With DFT (r2SCAN), we obtain for LaScSi2B2O10 in Pc a volumetric mass density of 4.12 g/cm3, an energy relative to competing phases of 56 meV/atom and a cohesive energy of the solid of 6.79 eV atom⁻¹.